Computed values

| formula | space group | case | functional | remark | result |
|---|---|---|---|---|---|
| SnPt$_5$CsTe$_2$ | Pmma, orthorhombic | - | r²SCAN | - | net spin moment 0.00 μ_B/atom |
| Ga$_2$TlNi$_5$ | I4/mmm, tetragonal | - | r²SCAN | - | net spin moment 0.00 μ_B/atom |
| Ir$_3$Si$_2$ | P$\bar{3}$m1, trigonal | - | r²SCAN | - | V/N 14.1 Å³ per atom |
| Na$_7$O$_6$P | Cc, monoclinic | - | GGA-PBEsol | - | rigidity modulus 24 GPa; Young's modulus 60 GPa |
| Pd$_6$DyNaO$_8$ | Pm$\bar{3}$, cubic | - | r²SCAN | 4f moments left out | net spin moment 0.00 μ_B/atom |
| Ge$_5$Te$_2$ | P$\bar{3}$m1, trigonal | - | r2SCAN+rVV10 | - | formation enthalpy 0.06 eV atom⁻¹ |
| Bi$_5$La$_3$O$_{12}$ | I$\bar{4}$3m, cubic | (100)-oriented surface | r²SCAN | - | ionisation energy 4.64 eV |
| IrCuO$_4$ | Cmmm, orthorhombic | - | r²SCAN | - | formation enthalpy -0.74 eV atom⁻¹ |